{"formula": "CoNbS4", "case": "two-dimensional crystal", "xc": "DFT (PBE)", "vacuum work function [eV]": 5.22}
{"formula": "NiPS3", "case": "sheet, +3% biaxial strain in its plane", "xc": "DFT-LDA", "remark": "doubtful", "vacuum work function [eV]": 5.36}
{"formula": "HfSe4Sn", "case": "two-dimensional crystal, uniaxial ε = -1% along the shortest lattice translation", "xc": "DFT-LDA", "vacuum work function [eV]": 6.07}
{"formula": "S6Sn2V", "case": "two-dimensional crystal", "xc": "DFT (PBE)", "remark": "doubtful", "vacuum work function [eV]": 5.87}
{"formula": "Ga2GeTe4", "case": "two-dimensional crystal", "xc": "DFT (PBE)", "remark": "doubtful", "vacuum work function [eV]": 4.97}
{"formula": "ordered Sn0.5Ge0.5Bi2Se4", "case": "two-dimensional crystal, in-plane εxx = εyy = +1%", "xc": "DFT (PBE)", "remark": "doubtful", "vacuum work function [eV]": 5.71}
{"formula": "NiSBr", "case": "sheet", "xc": "rSCAN", "vacuum work function [eV]": 5.43}
{"formula": "HfS4V", "case": "two-dimensional crystal", "xc": "DFT (PBE)", "vacuum work function [eV]": 5.76}
{"formula": "CoTiO2Br2", "case": "sheet, +1% uniaxial strain in its plane, at right angles to a shortest lattice vector", "xc": "DFT-LDA", "remark": "doubtful", "vacuum work function [eV]": 5.51}
{"formula": "chromium ditelluride", "case": "two-dimensional crystal, uniaxial ε = -1.6% along the shortest lattice translation", "xc": "DFT (PBEsol)", "vacuum work function [eV]": 5.04}
{"formula": "NiS4Ta2", "case": "two-dimensional crystal", "xc": "DFT (PBEsol)", "vacuum work function [eV]": 5.62}
{"formula": "HfNPPb", "case": "two-dimensional crystal, in-plane εxx = εyy = +3%", "xc": "DFT-LDA", "remark": "doubtful", "vacuum work function [eV]": 4.80}
{"formula": "TiPtSe2Te2", "case": "sheet, +4% uniaxial strain along a shortest lattice vector", "xc": "WC", "remark": "doubtful", "vacuum work function [eV]": 4.41}
{"formula": "FeOCl", "case": "sheet", "xc": "DFT (PBE)", "remark": "not the ground state", "vacuum work function [eV]": 6.44}
{"formula": "Mo2Se6Zr", "case": "two-dimensional crystal, in the Hf2ZrSe6 lattice", "xc": "DFT (PBEsol)", "vacuum work function [eV]": 5.58}
{"formula": "YTe3", "case": "sheet", "xc": "DFT (PBE)", "vacuum work function [eV]": 4.81}